Computed values

crystal  space group  case  functional  remark  γ_surf [J/m²]
Ca3WO6  P21/c  (100) surface  r2SCAN+U  -  1.16
A15 Ta3Ge  Pm-3n  (310) surface  r²SCAN  -  2.34
WAlB  Cmcm  (170) surface  GGA-PBEsol  -  2.25
AsBrI6Mg2(134) slab  P-1  -  r²SCAN  -  0.10
Fe2O4Sr(110) slab  Cmc2_1  -  r²SCAN  perhaps lowered by a distortion  1.13
Al4MgTe7(10-2) slab  P2_1  -  r²SCAN  -  0.23
beryllium molybdate (BeMoO4)  P3_121  (10-12) surface plane  r²SCAN  -  0.50
AlAs3Ga2(01-13) slab  P3m1  -  r²SCAN  -  0.87
GePtZr(100) slab  F-43m  -  r²SCAN  -  2.00
Cu2In9N8(100) slab  I-4m2  -  r²SCAN  -  1.40
BeMn2Ni(110) slab  P4/nmm  -  r²SCAN  -  2.14
Be6Cu7(01-12) slab  R-3m  -  r²SCAN  -  2.13
BNi4Si(100) slab  Pnma  non-spin-polarized  r²SCAN  -  2.40
GeSeS  P21/c  (001) surface  r²SCAN  -  0.03
ordered BeSn0.5Ge0.5P2(100) slab  I-4  -  r²SCAN  -  1.13
Au2CaGa8(102) slab  I4/mmm  -  GGA-PBEsol  -  0.82
ordered Mg0.25Zn0.75Se(001) slab  I-42m  -  r²SCAN  -  0.57
ordered In0.25Ga0.75S(201) slab  Pnma  -  r2SCAN+rVV10  -  0.62
Se4Tl3V(021) slab  Pnma  -  r²SCAN  -  0.15
InGaAlBiSb2  P3m1  (11-22) surface  r²SCAN  -  0.53
Li4Ag2Te3  P-3m1  (0001) surface  r2SCAN+D4  -  0.39
ZnMoN2  P63mc  (20-21) surface  r²SCAN  may be polar  2.08
AlC6N20NaSi8(101) slab  P2  -  r²SCAN  may be polar  1.37
Cu37Ga9Si6(01-11) slab  P3  -  r²SCAN  -  1.32
B2NbTa2(010) slab  Cmmm  -  r²SCAN  -  3.45
Al4NiZn(001) slab  P4/mmm  non-spin-polarized  r²SCAN  -  1.36
P8Sn3Zn6(100) slab  P-4m2  -  r²SCAN  -  0.76
InSiTe3(10-17) slab  R-3  -  r2SCAN+rVV10  -  0.26
Al2CuS4(211) slab  Fd-3m  -  r²SCAN  -  0.41
O4Sc5(01-13) slab  P-3m1  -  r²SCAN  -  1.07
ordered LiW2O4I1.5Br3.5(100) slab  P-1  -  r2SCAN+rVV10  -  0.12
GeNbRh(311) slab  F-43m  -  r2SCAN+rVV10  may be polar  2.75